Calculated properties

Within SevenNet-0 (machine-learned potential), Ag₂GeO₃ (silver metagermanate) (P2₁2₁2₁) is found to have an atomic volume of 15.0 Å³/atom.
Nb5Ag (P4/mmm) was studied in PET-OMat-S (machine-learned potential), where its atomic volume equals 18.3 Å³/atom.
Y₂ZrC₂N (C2/m) was studied in HSE06, where its atomic volume equals 14.5 Å³/atom.
monoclinic copper germanium sulphide (Cc) was studied in optB88-vdW, where its atomic volume equals 19.2 Å³/atom.
Re₃Sn (Pm3̄n) was studied in PBEsol, where its atomic volume equals 15.8 Å³/atom.
AgGaCl₃Br (P1) (under uniaxial strain of +2% in the [100] direction) was studied in PET-OMAD-S (machine-learned potential), where its atomic volume equals 29.9 Å³/atom.
AgHSe (Aem2) (ε_biax = +2% in the (100) plane) was studied in rVV10, where its atomic volume equals 21.1 Å³/atom.
Within LDA, NbWSbP (Imm2) is found to have an atomic volume of 17.3 Å³/atom.
Within PBEsol, PbSn₄SeTe₄ (I4mm) is found to have an atomic volume of 30.7 Å³/atom.
ordered In₀.₂Ga₀.₈P₀.₄As₀.₆ (R3m) (ε_biax = +2.4% in the (0001) plane) was studied in r2SCAN, where its atomic volume equals 23.7 Å³/atom.
Within LDA, HgZn3S4 (R3m) is found to have an atomic volume of 20.1 Å³/atom.
Within r2SCAN+rVV10, SnPb₅O₈ (P1̄) is found to have an atomic volume of 17.7 Å³/atom.